Computed values

formula	system	theory	remark	C_Q (e²qQ/h) of ²H [MHz]	asymmetry ηQ of the quadrupole coupling tensor
InGaZnO₄ in the amorphous state	H atom (neighbours Ga at 1.69 Å (which has 3 O), Zn at 1.74 Å (3 O); nearest O at 2.56 and 2.65 Å) at interstitial H (charge -1; as H on metal; nearest metals Ga at 1.7 Å, Zn at 1.7 Å, Ga at 3.0 Å, In at 3.3 Å and Ga at 3.4 Å)	LAK on r2SCAN geometries	such values missed their lab check, which had only other elements; a learned potential made the glass; the structure isn't a minimum in HSE06; usually not the lowest form at this charge	0.063	0.38